First-principles data

| compound | symmetry | case | theory | remark | maximum zone-center phonon frequency (no LO-TO splitting) [cm-1] |
|---|---|---|---|---|---|
| NaLiMgSe2 | I-4m2, No. 119 | - | GGA-PBEsol | doubtful; without LO-TO splitting | 396 |
| Cs2GeF2Cl4 | I4/mmm, No. 139 | (001) in-plane biaxial strain of +2% | r²SCAN | without LO-TO splitting | 605 |